Simulation summary

- surface reaction SiH$_{3}$Cl* → SiH$_{3}$* + Cl* on the (110) face of CsCl-type RuSi with mixed Ru–Si termination and 6.2 preadsorbed CO per nm², cell cross-section 0.97 nm^2: RPBE//rev-vdW-DF2 (remark: the surface itself rearranges) transition-state energy relative to the separately adsorbed products 0.85 eV
- cubic Al1 Ga3 P4 (P$\bar{4}$3m), Al-site In ($\mathrm{In_{Al}}$), ordered phase of the alloy: r2SCAN with HSE06 band edges only thermodynamically stable charge state 0.00 e
- amorphous Ga-Zn oxide (Ga:Zn = 2:1), O atom (bonded to 2 Ga and 1 Zn; 3.26 Å from the defect) at interstitial H (charge +1; as a hydroxyl; nearest metals Zn at 2.4 Å, Ga at 2.4 Å, Ga at 2.5 Å, Zn at 2.6 Å and Ga at 2.7 Å): HSE06 on r2SCAN geometries (remark: such values missed their lab check; a learned potential made the glass) nuclear quadrupole coupling constant C_Q of ¹⁷O 6.08 MHz
- gaseous SnCp2, name: bis(cyclopentadienyl)tin: G0W0@ωB97X-D3(BJ)//ωB97X-D3(BJ) (remark: not checked against measurements) electron binding energy of occupied level 8, numbered downward from the highest with degenerate levels taken together 15.2 eV, electron binding energy of occupied level 9, numbered downward from the highest with degenerate levels taken together 17.2 eV, electron binding energy of occupied level 10, numbered downward from the highest with degenerate levels taken together 17.7 eV, electron binding energy of occupied level 11, numbered downward from the highest with degenerate levels taken together 22.1 eV, electron binding energy of occupied level 12, numbered downward from the highest with degenerate levels taken together 26.5 eV